Calculated properties

Compound, Space group, Functional, Electron effective mass [m_e]
Ge2ClF4, P1, r2SCAN meta-GGA, 1.10
Er2Cs3I9, P63/mmc, r2SCAN+rVV10, 0.83
VO2F (vanadium dioxide fluoride), Pnma, r2SCAN+rVV10, 4.80
VCs2Br4Cl2, Fmmm, r2SCAN+U+rVV10, 2.70